DFT results

When CSi15 (Amm2) is calculated with PET-OMAD-S (machine-learned potential), the formation energy from the elements is 0.08 eV atom⁻¹.